crystal, space group, system, method, remark, result
α-cristobalite SiO2(101) slab with single (Q3) silanols at a coverage of 4.9 nm⁻², -, "C atom (in a molecule with no bond to the surface; bonded to 2 H, O and C; one of 2 alike) of intact adsorbed SiHMe(OEt)2, coverage 0.61 per nm²", HSE06 ΔSCF on r²SCAN+rVV10 geometries, not checked against measurements, "core-level C 1s binding-energy shift (relative to C bonded to 2 H, O and C in gaseous SiHMe(OEt)2) 0.21 eV"
aqueous cleavage of the Si-H bond of SiH(CH3)2-H (a cluster model of hydrogen-rich SiC or SiCO) by F⁻, -, "3 further explicit waters, etchant at 1 mol/L, associative path", ωB97M-V/SMD//B3LYP-D4, "this method missed its lab check; in ωB97M-V/SMD it lies below a neighboring minimum, so is no barrier from that side", "Gibbs energy of the second transition state relative to the separated reactants (Si-H breaks, 25 °C) 92.0 kJ/mol"
Mo, Im-3m, "Mn_Mo + O_i defect complex, 108-site supercell, 3.90 Å apart, sharing 1 host neighbour, O beside 6 Mo", r2SCAN meta-GGA, "the functionals find different magnetic states; this functional magnetizes the host in some of these cells, perhaps spuriously", magnetic moment of Mn 3.36 μB; magnetic moment of O 0.01 μB
reaction Hf(MeCp)2(NH2)* + H* → Hf(MeCp)(NH2)* + MeCpH* on Hf/N-terminated HfN(100), -, MeCpH: 1-methylcyclopentadiene, harmonic transition-state theory on RPBE//rev-vdW-DF2, "the saddle is only one stage's, and another may be higher; DFT didn't follow the whole path", "log10 of the forward rate constant in s⁻¹ (200 °C, per site at unit coverages) 2.4; log10 of the forward rate constant in s⁻¹ (300 °C, per site at unit coverages) 4.2; log10 of the forward rate constant in s⁻¹ (400 °C, per site at unit coverages) 5.6; log10 of the backward rate constant in s⁻¹ (300 °C, per site at unit coverages) 3.1"
quartz-type GeO2, -, "Au at an interstitial site, in the growth that favours it most, with chemical potentials relative to the elements of 0 eV for Au", r²SCAN with HSE06 band edges, a lower state may be missing; an unsure finite-size correction; not checked against measurements, formation energy with Fermi level at valence band top (charge +3) -2.93 eV; formation energy with Fermi level at valence band top (charge +2) -2.12 eV
HfO2 in the orthorhombic Pbcn structure with 3.12% Ba and 3.12% W substitution on the cation sublattice, -, "stress-free, one quasi-random Hf30BaWO64 cell", r2SCAN meta-GGA, not checked against measurements, shortest edge of the pseudocubic cell 4.922 Å; middle edge of the pseudocubic cell 5.236 Å; longest edge of the pseudocubic cell 5.749 Å
ferroelectric LiTaO3, R3c, Be on Ta's site, G0W0@r²SCAN + r²SCAN relaxation energies, the carriers may be the host's own; a charge may not be stable; the host's gap is unsure; the carriers probably lie mostly on the host's atoms; a doubtful quasiparticle; not converged with the cell's size; not checked against measurements, transition level above valence band (+3/+2) 0.31 eV
reaction Rh(cod)(Cp)* → Rh(cyclo[CH2CH2CHCHCH2CHCHCH])(Cp)* + H* on Rh(111) precovered with 7.6 CO per nm², -, "1.57 nm² cell, cod: 1,5-cyclooctadiene", harmonic transition-state theory on rev-vdW-DF2, "this method missed its lab check on clean surfaces' barriers; the barrier may be too high, as the path starts above the reactants' lowest state; may be too fast, as any rise to the separated fragments isn't counted", log10 of the forward rate constant in s⁻¹ (200 °C) 2.6; log10 of the forward rate constant in s⁻¹ (300 °C) 4.5; log10 of the forward rate constant in s⁻¹ (400 °C) 5.9
amorphous indium gallium zinc oxide with an atomic ratio of In:Ga:Zn = 3:1:1, -, "In atom (bonded to 5 O; 3.42 Å from the defect) at an O vacancy with one H 2.1 Å away (charge -1; as H on metal; the missing O was bonded to 1 In and 3 Zn; the metals nearest to the vacant site are Zn at 1.6 Å, Zn at 1.9 Å, In at 2.0 Å, Zn at 2.7 Å and Zn at 3.3 Å)", r2SCAN meta-GGA, "such values missed their lab check, which had only other elements; a learned potential made the glass; it may ionize in a larger cell; metals trap two of the electrons, and in HSE06 such forms are almost never as stable as charge +1; the sign means little, as η is near 1", quadrupole coupling C_Q of ¹¹⁵In 277 MHz; field-gradient asymmetry η 0.95
MoF6* dissociation into MoF5* and F* on Si-terminated Mo3Si(110) with 14.8 preadsorbed H atoms per nm², -, 1.35 nm² cell, harmonic transition-state theory on optB88-vdW//rev-vdW-DF2, "the same calculation in rev-vdW-DF2 missed its lab check on clean surfaces' barriers; may be too fast, as any rise to the separated fragments isn't counted", log10 of the forward rate constant in s⁻¹ (200 °C) 8.7; log10 of the forward rate constant in s⁻¹ (300 °C) 9.4; log10 of the forward rate constant in s⁻¹ (400 °C) 9.9
zinc-blende ZnS, -, "vacant S site, net spin 1 μB at charge +1 and 0 μB at charge 0", HSE06 hybrid DFT, one charge is never the lowest (negative U), transition level above valence band (+1/0) 1.22 eV; transition level below conduction band (+1/0) 2.16 eV
gas-phase dissociation BCl2(hmds)⁻ → BCl2⁻ + hmds, -, hmds: bis(trimethylsilyl)amido, ωB97M-V//ωB97X-D3(BJ), not checked against measurements; the ion is at best metastable; a dipole-bound anion wouldn't show in this basis, dissociation energy at 0 K 4.24 eV
hexagonal La2O3, -, "Fe on the La site, net spin 5 μB at charge 0 and 4 μB at charge -1", DD-r²SCAN, one vibration describes it poorly; such values missed their lab check, "Huang Rhys factor (charge 0, from the geometry of charge -1) 35; effective phonon energy (charge 0, along the 0/-1 configuration coordinate) 53 meV; Huang Rhys factor (charge -1, from the geometry of charge 0) 50; effective phonon energy (charge -1, along the 0/-1 configuration coordinate) 23 meV"
2H-MoS2, P63/mmc, "vacancy–H defect pair (Va_Mo–H_i), 2H polytype, at the measured lattice, charge -3, Cs symmetry, local vibrational mode: the 3rd highest of 3, a bend or wag of H across its bond to S", r2SCAN meta-GGA, the structure may be metastable in r2SCAN, isotope shift of the harmonic wavenumber (D in place of the defect's H) -178.5 cm-1; harmonic H/D wavenumber ratio (D in place of the defect's H) 1.365; isotope shift of the harmonic wavenumber (³⁴S in place of ³²S at an S 1.35 Å from the defect's H) -0.8 cm-1
GaN, -, "Ca–F defect pair (Ca_Ga–F_N), charge 0, spin 1/2, about C1 symmetry, nucleus: N with 4 Ga at 1.93 to 1.96 Å, 1.96 Å from the atom with the most spin, the lower in isotropic coupling's size of 2 such", r²SCAN on HSE06 geometries, this charge is never the stable one, quadrupole coupling eQVzz/h of ¹⁴N 0.15 MHz; net spin on the atom (in its Voronoi cell) 0.087 electrons
O diffusion along the Σ3 (111)[1-10] symmetric tilt grain boundary in fcc Ir, -, -, r2SCAN meta-GGA, this method missed its lab check, migration barrier of the interstitial O (along [1-10]) 2.41 eV; migration barrier of the interstitial O (along [11-2]) 2.41 eV
SiO2 on Si0.5Ge0.5(001) coherently strained to Si, -, "Si dangling bond (backed by two Si and one Ge, a model of the Pb1 centre) with added F near the interface, 1.0 Å into the Si0.5Ge0.5 from interface 1", HISS, one site in one model; shallow levels aren't counted; a lower structure may be missing, stable charge across the gap of Si0.5Ge0.5 0.00 e
theta-Al2O3, -, "vacant Al site, on the Al site with 4 O neighbours at a mean 1.77 Å, net spin 3 μB at charge 0 and 2 μB at charge -1", HSE06 hybrid DFT, the spin is unsure; such values missed their lab check, "effective phonon energy (charge 0, along the 0/-1 configuration coordinate) 54 meV; relaxation energy (charge -1, from the geometry of charge 0) 1.53 eV; Huang Rhys factor (charge -1, from the geometry of charge 0) 23; effective phonon energy (charge -1, along the 0/-1 configuration coordinate) 59 meV; emission width at 0 K (electron capture at charge 0) 0.72 eV"
bare β-Si3N4(0001), -, "C atom (bonded to H and 2 C) of intact adsorbed RuCp2, coverage 0.67 per nm²", r²SCAN ΔSCF on r²SCAN+rVV10 geometries, "its lab check passed, but had no case like this; the surface is metastable, as it has a lower form; partly dissociated, with a bond stretched by over 18%; less sure, as electrons probably drifted into a level that the hole pulls down", "core-level C 1s binding energy (from the vacuum level of the adsorbate-free surface, calibrated to one measured line) 289.93 eV"
TaN(001)/amorphous SiO2/TaN(001) with an excess of 4.0 O atoms nm⁻², -, Si atom (bonded to 3 O at 1.63 to 1.65 Å and 1 Si at 2.41 Å; 1.5 Å from the defect's centre; 3.0 Å into the amorphous SiO2 from the electrode's outer plane) at an O vacancy (3.9 Å into the amorphous SiO2 from the electrode's outer plane) in a stack, LAK ΔSCF on r²SCAN geometries, atoms' shifts narrowly missed their lab check; one small model of the interface; the shift's zero is unsure by a few tenths of an eV; the frozen core made Si's shifts 12% too large in test molecules, core-level Si 2p binding-energy shift (relative to the mean line 3 to 5.5 Å from the metal in the amorphous SiO2 without the defect) -1.07 eV
the aqueous cleavage of the Ge-N bond of Ge(OH)3-NHGeH3 (a cluster model of germanium oxynitride) by water, -, "3 further explicit waters, in pure water, associative path", r²SCAN-D4/SMD//B3LYP-D4, this method missed its lab check, "Gibbs energy of the reactant complex relative to the separated reactants (25 °C) 4.0 kJ/mol; Gibbs energy of the first transition state relative to the separated reactants (Ge-O forms and 2 H transfers, 25 °C) 34.1 kJ/mol; Gibbs energy of the intermediate relative to the separated reactants (adduct, 25 °C) -10.3 kJ/mol; Gibbs energy of the second transition state relative to the separated reactants (Ge-N breaks, 25 °C) 6.9 kJ/mol; Gibbs energy of the product complex relative to the separated reactants (25 °C) -6.7 kJ/mol"
Si(100)-(2×1) with the dangling bond of each dimer atom saturated by H, -, "band of the bend of SiH bonded to three Si (8 modes per cell) at the reacting site after the step Si-H* + MoOCl4 → Si-MoOCl3* + HCl, 1.2 nm² cell", rev-vdW-DF2, not checked against measurements; the product may have lower forms, "infrared intensity (per cell, field normal to the surface) 0.4 km/mol"
"CH3CH(CH3)NH2* on Al/Cu-terminated η2-CuAl(001), Miller indices in the b < c < a setting", -, -, detailed balance with unit sticking on optB88-vdW//rev-vdW-DF2, the same calculation in rev-vdW-DF2 missed its lab check on binding energies, log10 of the desorption rate constant in s⁻¹ (200 °C) 1.9; log10 of the desorption rate constant in s⁻¹ (300 °C) 4.5; log10 of the desorption rate constant in s⁻¹ (400 °C) 6.3
the aqueous cleavage of the Y-O bond of YCl2(H2O)-OY(OH)2(H2O) (a cluster model of Y2O3) by HF, -, "3 further explicit waters, etchant at 1 mol/L, a path on which the metal first binds the new group", PBE0-D3(BJ)/SMD//B3LYP-D4, "this method missed its lab check; the change with temperature is unreliable; another path, with a much lower barrier, may be taken instead; the metal has fewer neighbors than in many solids, so may react far more easily than its film; the metal may hold too few waters; ωB97M-V's barriers on metals are below measured ones; forms with a further bridge, which can be much lower, were left out", "log10 of the Eyring rate per bond in s⁻¹ (80 °C, 1 mol/L of etchant) 6.4"
"interstitial Ag impurity in hydrogenated silicon carbonitride dielectric (amorphous SiCN:H, [H] = 21 at.%)", -, mean over cells' lowest sites, DD-PBE0 on r²SCAN geometries, not checked against measurements; the glass is a bond-switching model; the guest binds to a flaw of the glass in some cells, transition level above valence band (+1/-1) 2.31 eV
"Bi/Ta(110), single adatom at a close-packed step", -, -, transition-state theory on r²SCAN+rVV10 with PBEsol's prefactor, "this method missed its lab check on barriers; the program warned about an electronic state; the slab's magnetism may be an artefact; the prefactor is assumed, and may be tenfold off", rate per path of descending the step by exchange (25 °C) 0.00017 s⁻¹; rate per path of descending the step by exchange (100 °C) 0.26 s⁻¹; rate per path of descending the step by exchange (250 °C) 1100 s⁻¹; rate per path of descending the step by exchange (400 °C) 110000 s⁻¹
hydroxylated anatase TiO2(001) surface (4.7 terminal OH/nm²), -, "N atom (in C11H24N3Zr; bonded to 2 C and Zr; N-C 1.44 to 1.45 Å, N-Zr 2.11 Å) of reacted ZrCp(NMe2)3 (turned into C11H24N3Zr (with H from the slab, on O)), coverage 0.78 per nm²", HSE06 ΔSCF on r²SCAN+rVV10 geometries, not checked against measurements; the real surface's full reconstruction is left out; other products may be lower, "core-level N 1s binding-energy shift (relative to N bonded to 2 C and Zr in gaseous ZrCp(NMe2)3, a mean over 3 such atoms) -0.34 eV"
reaction Al(CH3CH(CH2)CH3)(Cp)* → Al(Cp)* + CH3CH(CH2)CH3* on Al/Cu-terminated θ-CuAl2(101), -, -, RPBE//rev-vdW-DF2, -, activation barrier from the adsorbed reactant 0.56 eV
reactant complex of the gas-phase oxidative addition Ru(PhEt) + HBr → RuH(PhEt)Br, -, triplet; PhEt: ethylbenzene, ωB97M-V//ωB97X-D3(BJ) (ωB97X-V for some structures), not checked against measurements, enthalpy at 298 K relative to the separated reactants -53.6 kJ/mol
c-BP, -, Nb on the B site, G0W0@r²SCAN + r²SCAN relaxation energies, less sure for a partly filled d or f shell; a charge may not be stable; not converged with the cell's size; not checked against measurements, transition level above valence band (+2/+1) 0.54 eV
an O vacancy near the interface of GeO2 on Ge(111), -, "3.6 Å into the amorphous GeO2 from interface 1, at a site bonded to 2 Ge, Fermi level at the VBM of Ge, against O2 molecules", HISS, one site in one model; not checked against measurements, formation energy (charge 0) 3.49 eV; formation energy (charge -1) 5.45 eV; formation energy (charge -2) 7.00 eV
B-Ta2O5, C2/c, Pd on Ta's site, DD-RSH-CAM, the carriers may be the host's own; a charge may not be stable; a further charge may be stable, highest stable charge 3 e